WC (tungsten monocarbide) (space group P6̄m2), He at a vacancy trap on the C sublattice by r2SCAN (remark: not checked against measurements) -> log₁₀ cv for 50% He trapping at 100 °C (cv in vacancies per host atom) -20.5, log₁₀ cv for 50% He trapping at 400 °C (cv in vacancies per host atom) -12.0, log₁₀ cv for 50% He trapping at 800 °C (cv in vacancies per host atom) -8.0
amorphous Ga-Zn oxide (Ga:Zn = 1:1), Zn atom (bonded to 4 O; 3.85 Å from the defect) at an O vacancy holding one H (charge -1; as H on metal; the missing O was bonded to 2 Ga and 1 Zn; nearest metals Ga at 1.4 Å, Ga at 2.0 Å, Zn at 2.0 Å, Ga at 3.3 Å and Ga at 3.5 Å) by HSE06 on r2SCAN geometries (remark: such values missed their lab check; a learned potential made the glass; metals trap two of the electrons; includes a lasting rearrangement of the glass) -> ⁶⁷Zn quadrupole coupling constant (C_Q) -30.1 MHz
the aqueous oxidation of the Si-H bond of Si(OH)3-H by H2O2 with F⁻, 3 further explicit waters, etchant at 1 mol/L, its parts already together, an alternative to the lowest path found, multistep oxidation by r2SCAN-D4/SMD//B3LYP-D4 (remark: this method missed its lab check) -> maximum Gibbs energy rise from the reactants or any minimum to a later transition state at 25 °C 68.1 kJ/mol
β-gallia, Fe_Ga–Ca_Ga, charge -1, spin 5/2, on the Ga site with 6 O at a mean 2.00 Å and the Ga site with 6 O at a mean 2.00 Å, about C1 symmetry, nucleus: O with 2 Ga at 1.83 to 1.97 Å, 1 Fe at 2.07 Å and 1 Ca at 2.31 Å, 2.07 Å from the atom with the most spin by HSE06 -> ¹⁷O HFC principal value Aii (lowest in magnitude) -8.43 MHz, intermediate-magnitude principal value of the ¹⁷O hyperfine tensor -9.71 MHz, ¹⁷O HFC principal value Aii (greatest in magnitude) -16.2 MHz, core-polarization contribution to the ¹⁷O isotropic hyperfine coupling constant 2.20 MHz
rearranged form of bare monoclinic HfO2(001), then modified (O replaced by 2 Cl: 5.7 per nm²), recoil ejection of HfCl4 from the surface, kick along the outward normal to the group HfCl4 as a whole with ligands that it shared with its neighbours, which has 1 Hf-O and 2 Cl-Hf bonds to the surface and whose Hf lies 1.98 Å below the highest atom, 1.06 nm² cell at 0 K, one trajectory after a recoil of 3.703 eV by r2SCAN molecular dynamics (remark: may be off, as the trajectory didn't conserve energy well) -> greatest atomic displacement in the substrate at the instant the recoiling HfCl₄ escapes 0.29 Å
P on Si's site near the interface of SiO2 on Si0.75Ge0.25(001) strained to Si, d = 1.1 Å from interface 1 into a-SiO₂, local coordination 4 × O by HSE06 (remark: one site in one model) -> total spin moment in charge state +1 0.00 μB, shortest bond length of the P atom, to O, charge state +1 1.524 Å, IAO atomic charge of P for the defect in charge state +1 2.23 e
reaction cyclo[CH2CH2CH2CHCHCH]* → chd* + H* on Si-terminated hexagonal MoSi2(10-11), chd: 1,3-cyclohexadiene by rev-vdW-DF2 (remark: this method missed its lab check) -> Ea from the adsorbed reactant 0.92 eV
reaction of F⁻ and NH₄⁺ with GeH(GeH₃)(OH)-GeH₃ in water breaking the Ge-Ge bond (cluster model of Ge), direct reaction with 1 M pre-associated etchant without forming an adduct, 3 extra explicit solvent waters by r2SCAN-D4/SMD//B3LYP-D4 (remark: this method missed its lab check) -> relative Gibbs energy of the pre-reactive complex (25 °C, separated reactants as zero) 15.5 kJ/mol, G(TS1) − G(separated reactants) for Ge-F formation and Ge-Ge cleavage at 25 °C 111.0 kJ/mol, relative Gibbs free energy of INT1 vs. separated reactants (bond cleaved, new group bound to the central atom, 25 °C) 106.6 kJ/mol, Gibbs free energy of the second intermediate (bond cleaved, new group on the central atom) relative to the separated reactants at 25 °C 113.3 kJ/mol, TS3 free energy referenced to the free reactants (H transfer, 25 °C) 115.1 kJ/mol, Gibbs free energy of the product complex relative to the separated reactants at 25 °C 37.9 kJ/mol
vanadium on Mo's site beside O on Se's site in free-standing monolayer 2H-MoSe2 by r2SCAN+rVV10 -> equilibrium charge state at midgap -1 e
pristine Pd(111), surface Pd atom (bonded to 9 Pd, and to W of the adsorbate; 0.1 Å above the adsorbate-free surface's top heavy atom; one of 3 alike) beside the adsorbed product of the step WF6 → WF5* + F*, adsorbed at an areal density of 0.95/nm² by PBEsol ΔSCF on r2SCAN+rVV10 geometries (remark: its lab check passed, but had no case like this; the product may have lower forms) -> EB(Pd 3d5/2) (EF = 0, calibrated to one experimental line) 335.32 eV, Pd 3d5/2 BE shift from the substrate signal 0.23 eV
hydroxylated (101) face of α-cristobalite SiO₂ with 4.9 OH nm⁻² present as single silanols, band of the antisymmetric C-H stretch of CH3 bonded to Si (6 modes per cell) at the reacting site before the step O-SiMe3* + AlMe2(OiPr) → O-AlMe(OiPr)* + SiMe4 (earlier: SiMe3(NMe2) binds at O-H and loses NMe2 as HNMe2), in-plane cell area of 1.6 nm² by rev-vdW-DF2 (remark: not checked against measurements) -> surface-normal component of the infrared intensity per cell 14 km/mol
NbN (niobium mononitride) (space group P6̄m2), Auᵢ defect by optB86b-vdW on r2SCAN geometries (remark: not checked against measurements; it pushes an atom of N off its site) -> Au defect formation energy (reference: elemental bulk Au) 12.87 eV